Simulation summary

| compound | space group | method | result |
|---|---|---|---|
| Mg2Pd9Be7 | Cmmm | DFT (r2SCAN) | density 8.09 g/cm³; energy above competing phases 35 meV/atom; cohesive energy 4.29 eV/atom; states at Fermi level 0.24 per eV per atom |
| Ti8C7 | No. 164 | DFT (r2SCAN) | density 4.79 g/cm³; energy above competing phases 61 meV/atom; cohesive energy 6.98 eV/atom; states at Fermi level 0.19 per eV per atom |
| MgBe2P2 | No. 164 | r²SCAN+rVV10 | density 2.44 g/cm³; cohesive energy 3.92 eV/atom |
| Ta4Se9 | No. 8 | r²SCAN+rVV10 | density 7.04 g/cm³; cohesive energy 5.19 eV/atom; states at Fermi level 0.564 per eV per atom |